Formula & System & Functional & Remark & Isotropic hyperfine parameter a for ²⁷Al [MHz] & ²⁷Al anisotropic hyperfine constant b (A∥ = a + 2b) [MHz] \\
\hline
α-Al₂O₃ & Zr-Zr pair (Zr(Al)–Zr(Al)), charge +1, spin 1/2, about D3 symmetry, nucleus: Al with 6 O at 1.84 to 1.97 Å, 3.27 Å from the atom with the most spin, mean of 6 alike & HSE06 & the isotropic part lacks core polarization & 0.70 & 0.30 \\
w-AlN & Be-vacancy pair (Be(Al)–V(N)), charge +1, spin 1/2, about Cs symmetry, nucleus: Al with 4 N at 1.88 to 1.91 Å, 3.0 Å from the atom with the most spin, mean of 2 alike & HSE06 & the isotropic part lacks core polarization & 10.1 & 0.84 \\